Calculated properties

r2SCAN meta-GGA predicts that orthorhombic Rh₄Zr₃P₄ (space group Immm) has a heat of formation of -1.19 eV per atom. r2SCAN meta-GGA gives orthorhombic ordered Rb₀.₇₅Li₀.₂₅Si (space group Pnma) a heat of formation of -0.17 eV per atom. r2SCAN meta-GGA predicts that orthorhombic SnMg₂La₃ (space group Cmmm) has a heat of formation of -0.39 eV per atom. r²SCAN+rVV10 predicts that Ba3Pd4Bi2 (space group C2/m) has a heat of formation of -0.73 eV per atom. r2SCAN meta-GGA gives monoclinic ordered Mg₁.₅Zn₂.₅Ga (space group C2/c) a heat of formation of -0.02 eV per atom. r2SCAN meta-GGA gives triclinic Nb₃S₅ (space group P1) a heat of formation of -1.31 eV per atom. r2SCAN meta-GGA gives tetragonal PtIrTi₂ (space group P4/mmm) a heat of formation of -0.95 eV per atom. r2SCAN meta-GGA gives monoclinic K₃AsF₆ (space group P2₁/c) a heat of formation of -2.67 eV per atom. r2SCAN meta-GGA gives orthorhombic strontium dinitrate (space group Fdd2) a heat of formation of -1.14 eV per atom. Experimentally, Sr(NO3)2 (Pa-3) has a formation enthalpy of -978.2 kJ/mol (298 K). r2SCAN meta-GGA gives orthorhombic Al₂Cu₃Ca (space group Cmmm) a heat of formation of -0.30 eV per atom. r2SCAN meta-GGA predicts that LaTiSi (space group P4/nmm) has a heat of formation of -0.65 eV per atom. r²SCAN+rVV10 gives orthorhombic ThLiCsS₃ (space group Cmcm) a heat of formation of -1.98 eV per atom. r2SCAN meta-GGA gives tetragonal Pt₂MnHf (space group P4/mmm) a heat of formation of -0.92 eV per atom. r2SCAN meta-GGA gives monoclinic PdSr₂Ge₂ (space group C2/m) a heat of formation of -0.73 eV per atom. r2SCAN meta-GGA gives MgSn2F6 (space group P21/c) a heat of formation of -2.86 eV per atom. r²SCAN+U+rVV10 predicts that tetragonal Cr₂Rb₃Cl₇ (space group I4/mmm) has a heat of formation of -1.83 eV per atom.